YAg₂Zn₂ (No. 139), -2.4% isotropic strain within the (110) plane by PET-OMat-S (machine-learned potential) => average volume per atom 19 A^3/atom
HInS₂ (No. 160) by r²SCAN => average volume per atom 21 A^3/atom
Zn₂SnGeN₄ (No. 82) by DFT-LDA => conduction-band effective mass 0.10 m_e
Y₂Pt₂Ni (No. 71) by r²SCAN => average volume per atom 20 A^3/atom